Simulation summary

CaLaPdCu (space group F4̄3m, #216)
functional: LDA
cell volume per atom: 21.4 Å³/atom

Au₃Ga₃SSe₅ (space group Cm, #8)
functional: r2SCAN+D3(BJ)
cell volume per atom: 24.4 Å³/atom